Calculated properties

At the HSE06 level, cubic SrF2 (Fm-3m) (+3% shear strain between [001] and [110]) shows a theoretical electronic band gap of 8.99 eV.
At the MACE-MPA-0 (machine-learned potential) level, Sr3TiAl2O9 (P-3m1) (-0.5% biaxial strain in the (0001) plane) shows a mean atomic volume of 11.6 A^3/atom.
According to PBEsol, InGa3P3Sb (R3m) has a formation energy per atom of -0.23 eV atom⁻¹.
According to r2SCAN, ordered In0.5Ga0.5As (No. 166) has a mean atomic volume of 26.0 A^3/atom.